MoTeS/MoTe<sub>2</sub> heterobilayer by r2SCAN+rVV10 → areal binding energy 17.9 meV/Å², interfacial distance 3.57 Å, interfacial dipole 0.211 eV
Fm-3m NaCl (100)/Fm-3m KI (100) by r2SCAN+rVV10 with HSE06 band edges → barrier height for holes going from NaCl to KI -1.74 eV, barrier height for electrons going from KI to NaCl 0.235 eV
F-43m InSb(110) on I4/mmm Sr4P2O(001) by r2SCAN+rVV10 → separation work 0.506 J/m^2, minimum atom–atom distance between film and substrate 2.79 Å, interfacial dipole 1.63 eV
P4<sub>2</sub>/mnm TaO<sub>2</sub> (100)/Pnna GeAsSe (001) interface by r2SCAN+rVV10 with HSE06 band edges (remark: this method failed a lab check: a barrier's change between two metals on one substrate) → electron barrier height 0.686 eV, hole barrier height 1.59 eV
Fm-3m KCl(100) on I23 Bi12GeO20(100) by r2SCAN+rVV10 with HSE06 band edges → barrier height for holes going from KCl to Bi<sub>12</sub>GeO<sub>20</sub> -1.07 eV, barrier height for electrons going from Bi<sub>12</sub>GeO<sub>20</sub> to KCl 2.16 eV
P2<sub>1</sub>/m Zn<sub>3</sub>Mo<sub>2</sub>O<sub>9</sub> (001) covered by Fm-3m KF (100) by r2SCAN+rVV10 → separation work 0.895 J/m^2, minimum atom–atom distance between film and substrate 2.02 Å, interfacial dipole -1.99 eV
Pm-3n Nb<sub>3</sub>Ge (110) covered by Fm-3m Pt (111), fit 2 by r2SCAN+rVV10 → separation work 6.17 J/m^2, minimum atom–atom distance between film and substrate 2.55 Å, ΔΦ (Pt relative to Nb<sub>3</sub>Ge) 2.09 eV
Fm-3m MgO (100) covered by Fm-3m Ir (100) by r2SCAN+rVV10 → minimum atom–atom distance between film and substrate 2.23 Å, interfacial dipole 2.18 eV
P63/mmc Ti3AlC2(0001) on F-43m GaN(111)A by r2SCAN+rVV10 with HSE06 band edges (remark: this method failed a lab check: a barrier's change between two metals on one substrate) → electron barrier height 1.41 eV, hole barrier height 1.59 eV
NbSe<sub>2</sub>–ML MoS<sub>2</sub> interface by r2SCAN+rVV10 with HSE06 band edges (remark: this method failed a lab check: a barrier's change between two contacts, against spectra) → electron barrier height 1.40 eV, hole barrier height 0.678 eV
Cmce P (010) covered by C2/c Ta<sub>2</sub>O<sub>5</sub> (110) by r2SCAN+rVV10 → separation work 0.503 J/m^2, minimum atom–atom distance between film and substrate 2.80 Å, interfacial dipole 0.655 eV
Re(0001) on CaTiO3(100) (orthorhombic perovskite structure) by r2SCAN+rVV10 with HSE06 band edges → electron barrier height 0.302 eV
R-3m KErTe<sub>2</sub> (10-11) covered by F-43m CdS (110) by r2SCAN+rVV10 → separation work 0.397 J/m^2, minimum atom–atom distance between film and substrate 2.75 Å, interfacial dipole 0.971 eV
La(111) on Al-ended Ti2AlC(0001) (211 MAX structure) by r2SCAN+rVV10 → ideal work of separation (W<sub>sep</sub>) 2.38 J/m^2, W<sub>ad</sub> (capped at 2γ_metal) 1.70 J/m^2, θ<sub>c</sub> 0 deg, film–substrate separation 2.54 Å
Fm-3m NaCl (100) covered by Fm-3m Al (100) by r2SCAN+rVV10 (remark: this method failed a lab check: work of separation) → separation work 0.250 J/m^2
Cu (111)/Mo<sub>2</sub>C (111) (ζ-Fe2N type) interface by r2SCAN+rVV10 → ideal work of separation (W<sub>sep</sub>) 3.08 J/m^2, W<sub>ad</sub> (capped at 2γ_metal) 3.08 J/m^2, θ<sub>c</sub> 48.7 deg, film–substrate separation 1.32 Å; vs experiment: Cu on Mo2C: work of adhesion = 2.5 J/m² (1373 K, liquid metal, nonreactive, contact angle)